Calculated properties

According to LAK on r2SCAN geometries, an O atom (neighbours In at 2.10 Å (which has 4 O), In at 2.12 Å (5 O), In at 2.16 Å (5 O); 2.36 Å from the defect) at interstitial H (charge 0; as H on metal; nearest metals In at 2.3 Å, Ga at 3.1 Å, In at 3.1 Å, Zn at 3.2 Å and In at 3.2 Å) in low-density a-InGaZnO4 (ρ = 5.24 g/cm³) (remark: a learned potential made the glass; this form is never the stable one in HSE06) has a net s spin on the atom (in its PAW sphere) of 0.004 electrons and a net p spin on the atom (in its PAW sphere) of 0.072 electrons.